the reaction cyclo[C(CH2O)CHCHCHCH]* → cyclo[C(CH2)CHCHCHCH]* + O* on Rh(100) / r2SCAN+rVV10//rev-vdW-DF2 (remark: not checked against measurements) / surface reaction energy ΔE, each adsorbate in its own cell -0.39 eV
Si(110):H (1 H per top Si), etch step (*Si)(*SiH)2Si• + ClF3(g) → (*Si)(*SiH)2SiF + ClF2(g) (the dangling bond taking F from ClF3), 1.25 nm² cell / RPBE//r2SCAN+rVV10 (remark: not checked against measurements; other bonds change too) / ΔE_rxn from isolated reactants to adsorbed products (before desorption) -5.48 eV
Si2N2O (amorphous, surface groups per nm²: 1.7 NH2, 3.4 OH, 3.4 NH), etch step (*NH)(*O)Si(OH)2 + H2O(g) + H2O(g) → (*NH)Si(OH)3 + *OH + H2O(g) (H2O breaking the Si-O back bond, with a second H2O as the proton's relay; once the site has reacted with 1 H2O), at the Si that starts bonded to O at 1.62, O at 1.63, O at 1.66 and N at 1.71 Å, whose 1.66 Å bond breaks, 1.18 nm² cell / rev-vdW-DF2//r2SCAN+rVV10 (remark: not checked against measurements; its edge-sharing tetrahedra may be unusually reactive; one patch of a glass that a learned potential made; one site of one small amorphous model; the surface is metastable, as it has a lower form) / energy of reaction for infinitely separated reactants and products 0.33 eV / ΔE_rxn from isolated reactants to adsorbed products (before desorption) -0.28 eV
H2* → 2 H* on Me-amd-precovered Ru(0001) (1.9 Me-amd nm⁻²), 1.59 nm² cell, Me-amd: N,N'-dimethylacetamidinate / r2SCAN+rVV10//rev-vdW-DF2 (remark: not checked against measurements) / surface reaction energy ΔE, each adsorbate in its own cell -0.47 eV